When the loss of one O atom from adsorbed HCOOH to the Ru(0001) surface, leaving CHOH* and O*, at an oxygen precoverage of 5.9 atoms per nm² (slab area 1.02 × 10⁻¹⁴ cm² per cell) is calculated with rev-vdW-DF2 (remark: this method missed its lab check on clean surfaces' barriers; the barrier may be too high, as the path starts above the reactants' lowest state; any barrier to entering the layer is left out), the energy of the transition state relative to the gas-phase reactant is 0.17 eV.
We ran RPBE//rev-vdW-DF2 on Al(CH3)2Cl* → Al(CH3)Cl* + CH3* on the (110) face of NiAl, Al/Ni-terminated, with 7.5 CH3 nm⁻² preadsorbed (slab area 0.94 × 10⁻¹⁴ cm² per cell) (remark: the layer has a lower arrangement that the search missed; the barrier may be far too high, as the path may not begin at the reactant's lowest pose; the saddle has no imaginary mode on a rigid slab; the layer rearranges into a higher form than its reference, and a lower one may exist) and found that its energy of the transition state relative to the gas-phase reactant is 2.46 eV.
We ran optB88-vdW//rev-vdW-DF2 on CH3CH2I(ads) → C2H5(ads) + I(ads) on Ir(111) at a CO precoverage of 7.8 nm⁻² (slab area 1.03 × 10⁻¹⁴ cm² per cell) (remark: the same calculation in rev-vdW-DF2 missed its lab check on clean surfaces' barriers; the barrier may be too high, as the path starts above the reactants' lowest state; the layer rearranges into a higher form than its reference, and a lower one may exist; any barrier to entering the layer is left out; further bonds break past the saddle) and found that its energy of the transition state relative to the gas-phase reactant is 0.04 eV.
We ran rev-vdW-DF2 on the reaction Cu(iPr-amd)* → Cu(CH3CH(CH2)NC(CH3)NCH(CH3)CH3)* + H* on Al-terminated θ-CuAl2(001) precovered with 16.4 H per nm² (1.83 nm² cell, iPr-amd: N,N'-diisopropylacetamidinate) (remark: this method missed its lab check on clean surfaces' barriers; the surface itself rearranges; the layer rearranges into a higher form than its reference, and a lower one may exist; may include a further rebuilding of the surface; any barrier to entering the layer is left out) and found that its energy of the transition state relative to the gas-phase reactant is -2.28 eV.
When the step Rh(acac)3* → Rh(CH3C(O)CHC(CH2)O)(acac)2* + H* on the (211) face of rhodium precovered by 5.6 CO adsorbates per nm² (1.78 nm² cell, acac: acetylacetonate) is calculated with rev-vdW-DF2 (remark: this method missed its lab check on clean surfaces' barriers; any barrier to entering the layer is left out), the energy of the transition state relative to the gas-phase reactant is -2.00 eV.
When the reaction TiF4* → TiF3* + F* on Al-terminated Al3Ti(110) precovered with 15.0 F per nm² (1.4 nm² cell) is calculated with rev-vdW-DF2 (remark: this method missed its lab check on clean surfaces' barriers; the layer has a lower arrangement that the search missed; the surface itself rearranges; the layer rearranges into a higher form than its reference, and a lower one may exist; may include a further rebuilding of the surface; a lower path, on which other bonds change too, may exist; only an estimate, as no saddle converged), the energy of the transition state relative to the gas-phase reactant is 2.24 eV.
When the reaction MoH2(EtCp)2* → MoH(EtCp)2* + H* on Mo(110) precovered with 9.1 H per nm² (slab area 1.75 × 10⁻¹⁴ cm² per cell) is calculated with optB88-vdW//rev-vdW-DF2 (remark: the same calculation in rev-vdW-DF2 missed its lab check on clean surfaces' barriers), the energy of the transition state relative to the gas-phase reactant is -3.94 eV and the energy of the transition state less that on the clean surface, both relative to the gas is 0.48 eV.
We ran r2SCAN+rVV10//rev-vdW-DF2 on Br loss from NbBr5* to give NbBr4* and Br* on the Si-terminated (10-12) facet of NbSi2 already carrying 9.8 H adatoms per nm² (slab area 1.53 × 10⁻¹⁴ cm² per cell) (remark: the same calculation in rev-vdW-DF2 missed its lab check on clean surfaces' barriers; the surface itself rearranges; the layer rearranges into a higher form than its reference, and a lower one may exist) and found that its energy of the transition state relative to the gas-phase reactant is -1.38 eV and its energy of the transition state less that on the clean surface, both relative to the gas is 1.48 eV.